{"compound": "V₄YO₈", "space_group": "P2₁/c", "method": "DFT (r2SCAN)", "maximum magnetic moment on an individual atom [Bohr magnetons]": 1.41, "Js [T]": 0.58, "Fermi-level spin polarization magnitude [%]": 100, "energetic preference for ferromagnetism over the lowest-lying alternative ordering [meV per magnetic atom]": 17}
{"compound": "ferrous sulfide (FeS)", "space_group": "P321", "method": "DFT (r2SCAN)", "maximum magnetic moment on an individual atom [Bohr magnetons]": 3.19, "Js [T]": 0.00, "measured": "FeS (hexagonal): ordered moment 4 μB (for Fe, neutron diffraction)"}
{"compound": "GaTiMn₂", "space_group": "Fm3̄m", "method": "DFT (r2SCAN)", "maximum magnetic moment on an individual atom [Bohr magnetons]": 3.21, "Js [T]": 0.98, "Fermi-level spin polarization magnitude [%]": 26}
{"compound": "Cu₂Ge₂MoTe₅", "space_group": "P1̄", "method": "r²SCAN+rVV10", "maximum magnetic moment on an individual atom [Bohr magnetons]": 1.31, "Js [T]": 0.00, "Fermi-level spin polarization magnitude [%]": 0.00, "energetic preference for ferromagnetism over the lowest-lying alternative ordering [meV per magnetic atom]": -40}
{"compound": "Fe₁₂BiO₁₉", "space_group": "Ama2", "method": "r²SCAN+U", "remark": "the magnetic order is undecided", "maximum magnetic moment on an individual atom [Bohr magnetons]": 3.97, "Js [T]": 0.70, "Fermi-level spin polarization magnitude [%]": 100, "energetic preference for ferromagnetism over the lowest-lying alternative ordering [meV per magnetic atom]": -185}
{"compound": "Ag₂NaF₆", "space_group": "C2/c", "method": "hybrid DFT (HSE06)", "maximum magnetic moment on an individual atom [Bohr magnetons]": 0.55, "Js [T]": 0.00, "energetic preference for ferromagnetism over the lowest-lying alternative ordering [meV per magnetic atom]": -1}
{"compound": "Bi₃CrAs", "space_group": "P3", "method": "r²SCAN+rVV10", "remark": "the magnetic order is undecided", "maximum magnetic moment on an individual atom [Bohr magnetons]": 3.62, "Js [T]": 0.04, "Fermi-level spin polarization magnitude [%]": 24, "energetic preference for ferromagnetism over the lowest-lying alternative ordering [meV per magnetic atom]": -58}
{"compound": "CrAgIn8", "space_group": "P4/nmm", "method": "DFT (r2SCAN)", "maximum magnetic moment on an individual atom [Bohr magnetons]": 3.21, "Js [T]": 0.00, "Fermi-level spin polarization magnitude [%]": 0.00}